DFT results

CaMn2SnO6 [R3]; r2SCAN+U; rms displacement along one axis at 298 K (Ca): 0.079 Å; rms displacement along one axis at 298 K (Mn): 0.067 Å; rms displacement along one axis at 298 K (Sn): 0.060 Å; rms displacement along one axis at 298 K (O): 0.079 Å
ordered Zr0.25Ti0.75N [Cmmm]; DFT-r2SCAN; rms displacement along one axis at 298 K (Zr): 0.051 Å; rms displacement along one axis at 298 K (Ti): 0.063 Å; rms displacement along one axis at 298 K (N): 0.060 Å
cesium sodium manganese fluoride Cs2NaMnF6 [I4/mmm]; r2SCAN+U; rms displacement along one axis at 298 K (Cs): 0.113 Å; rms displacement along one axis at 298 K (Na): 0.134 Å; rms displacement along one axis at 298 K (Mn): 0.093 Å; rms displacement along one axis at 298 K (F): 0.123 Å
BaPt(BO3)2 [R-3]; DFT-r2SCAN; rms displacement along one axis at 298 K (Ba): 0.089 Å; rms displacement along one axis at 298 K (Pt): 0.060 Å; rms displacement along one axis at 298 K (B): 0.075 Å; rms displacement along one axis at 298 K (O): 0.091 Å
bismuth cadmium oxide BiCdO3 [R3]; DFT-r2SCAN; rms displacement along one axis at 298 K (Bi): 0.081 Å; rms displacement along one axis at 298 K (Cd): 0.091 Å; rms displacement along one axis at 298 K (O): 0.101 Å
lithium lanthanum telluride Li3LaTe3 [R-3]; r2SCAN+rVV10; rms displacement along one axis at 298 K (Li): 0.154 Å; rms displacement along one axis at 298 K (La): 0.105 Å; rms displacement along one axis at 298 K (Te): 0.119 Å
3R-Nb2CS2; r2SCAN+rVV10; rms displacement along one axis at 298 K (Nb): 0.069 Å; rms displacement along one axis at 298 K (C): 0.072 Å; rms displacement along one axis at 298 K (S): 0.074 Å
Ba2Ag2SeSF2 [P4mm]; DFT-r2SCAN; rms displacement along one axis at 298 K (Ag): 0.151 Å; rms displacement along one axis at 298 K (Ba): 0.097 Å; rms displacement along one axis at 298 K (Se): 0.104 Å; rms displacement along one axis at 298 K (S): 0.108 Å; rms displacement along one axis at 298 K (F): 0.111 Å
MgNiSiO4 [Pnma]; r2SCAN+U; rms displacement along one axis at 298 K (Mg): 0.072 Å; rms displacement along one axis at 298 K (Ni): 0.065 Å; rms displacement along one axis at 298 K (Si): 0.058 Å; rms displacement along one axis at 298 K (O): 0.070 Å
Sr4GeN4 [P21/c]; DFT-r2SCAN; rms displacement along one axis at 298 K (Sr): 0.092 Å; rms displacement along one axis at 298 K (Ge): 0.074 Å; rms displacement along one axis at 298 K (N): 0.097 Å
scandium indium aluminum oxide ScIn2AlO6 [R3]; DFT-r2SCAN; rms displacement along one axis at 298 K (Sc): 0.063 Å; rms displacement along one axis at 298 K (In): 0.062 Å; rms displacement along one axis at 298 K (Al): 0.062 Å; rms displacement along one axis at 298 K (O): 0.070 Å
radium difluoride [Fm-3m]; DFT-r2SCAN; rms displacement along one axis at 298 K (Ra): 0.095 Å; rms displacement along one axis at 298 K (F): 0.121 Å
ordered Mg0.5Zn0.5S [Pmn21]; DFT-r2SCAN; rms displacement along one axis at 298 K (Mg): 0.110 Å; rms displacement along one axis at 298 K (Zn): 0.107 Å; rms displacement along one axis at 298 K (S): 0.098 Å
K2AgAuTe2 [P-6m2]; r2SCAN+rVV10; rms displacement along one axis at 298 K (K): 0.145 Å; rms displacement along one axis at 298 K (Ag): 0.144 Å; rms displacement along one axis at 298 K (Au): 0.135 Å; rms displacement along one axis at 298 K (Te): 0.128 Å
cubic thulium sesquioxide; DFT-r2SCAN; rms displacement along one axis at 298 K (Tm): 0.059 Å; rms displacement along one axis at 298 K (O): 0.071 Å
strontium chromium titanium oxide Sr3Cr2TiO9 [C2]; r2SCAN+U; rms displacement along one axis at 298 K (Sr): 0.076 Å; rms displacement along one axis at 298 K (Cr): 0.054 Å; rms displacement along one axis at 298 K (Ti): 0.059 Å; rms displacement along one axis at 298 K (O): 0.081 Å
nickel oxide Ni5O8 [C2/m]; r2SCAN+U; rms displacement along one axis at 298 K (Ni): 0.058 Å; rms displacement along one axis at 298 K (O): 0.068 Å
AgTeO4 [P21/c]; DFT-r2SCAN; rms displacement along one axis at 298 K (Ag): 0.077 Å; rms displacement along one axis at 298 K (Te): 0.056 Å; rms displacement along one axis at 298 K (O): 0.082 Å
Zr-Cu-Zn compound ZrCu2Zn [Fm-3m]; DFT-r2SCAN; rms displacement along one axis at 298 K (Zr): 0.083 Å; rms displacement along one axis at 298 K (Cu): 0.106 Å; rms displacement along one axis at 298 K (Zn): 0.085 Å
ZrPtSn [F-43m]; DFT-r2SCAN; rms displacement along one axis at 298 K (Zr): 0.062 Å; rms displacement along one axis at 298 K (Pt): 0.064 Å; rms displacement along one axis at 298 K (Sn): 0.066 Å
titanium nickel antimonide Ti3Ni4Sb4 [I-42m]; DFT-r2SCAN; rms displacement along one axis at 298 K (Ti): 0.067 Å; rms displacement along one axis at 298 K (Ni): 0.069 Å; rms displacement along one axis at 298 K (Sb): 0.068 Å
fergusonite thulium orthoniobate; DFT-r2SCAN; rms displacement along one axis at 298 K (Tm): 0.064 Å; rms displacement along one axis at 298 K (Nb): 0.061 Å; rms displacement along one axis at 298 K (O): 0.080 Å
Cu3AsS4 [P-43m]; DFT-r2SCAN; rms displacement along one axis at 298 K (Cu): 0.118 Å; rms displacement along one axis at 298 K (As): 0.086 Å; rms displacement along one axis at 298 K (S): 0.097 Å
lanthanum hafnium oxide La2HfO5 [Pnma]; DFT-r2SCAN; rms displacement along one axis at 298 K (La): 0.092 Å; rms displacement along one axis at 298 K (Hf): 0.063 Å; rms displacement along one axis at 298 K (O): 0.098 Å
Ba6Os2ON6 [R-3]; DFT-r2SCAN; rms displacement along one axis at 298 K (Ba): 0.107 Å; rms displacement along one axis at 298 K (Os): 0.083 Å; rms displacement along one axis at 298 K (O): 0.109 Å; rms displacement along one axis at 298 K (N): 0.118 Å
zirconium molybdenum phosphide ZrMoP [P-62m]; DFT-r2SCAN; rms displacement along one axis at 298 K (Zr): 0.058 Å; rms displacement along one axis at 298 K (Mo): 0.052 Å; rms displacement along one axis at 298 K (P): 0.060 Å
yttrium germanide Y5Ge3 [P63/mcm]; DFT-r2SCAN; rms displacement along one axis at 298 K (Y): 0.087 Å; rms displacement along one axis at 298 K (Ge): 0.086 Å
BaC2S2O6F6 [C2/c]; r2SCAN+rVV10; rms displacement along one axis at 298 K (Ba): 0.142 Å; rms displacement along one axis at 298 K (C): 0.185 Å; rms displacement along one axis at 298 K (S): 0.135 Å; rms displacement along one axis at 298 K (O): 0.162 Å; rms displacement along one axis at 298 K (F): 0.246 Å
actinium(III) chloride [P63/m]; r2SCAN+rVV10; rms displacement along one axis at 298 K (Ac): 0.099 Å; rms displacement along one axis at 298 K (Cl): 0.115 Å
Gd2Be2GeO7 [P-421m]; DFT-r2SCAN; rms displacement along one axis at 298 K (Gd): 0.064 Å; rms displacement along one axis at 298 K (Be): 0.071 Å; rms displacement along one axis at 298 K (Ge): 0.057 Å; rms displacement along one axis at 298 K (O): 0.075 Å
strontium bismuth telluride Sr2Bi2Te5 [P-3m1]; r2SCAN+rVV10; rms displacement along one axis at 298 K (Sr): 0.107 Å; rms displacement along one axis at 298 K (Bi): 0.121 Å; rms displacement along one axis at 298 K (Te): 0.107 Å
Sr3AsN [Pnma]; r2SCAN+rVV10; rms displacement along one axis at 298 K (Sr): 0.112 Å; rms displacement along one axis at 298 K (As): 0.116 Å; rms displacement along one axis at 298 K (N): 0.092 Å